| Crystal | Space group | Theory | Exfoliation energy [meV/Å^2] |
|---|---|---|---|
| trigonal GaTeBr | P3m1 | r²SCAN+D4 | 13.9 |
| BiTcO5 | P-1 | rev-vdW-DF2 | 15.9 |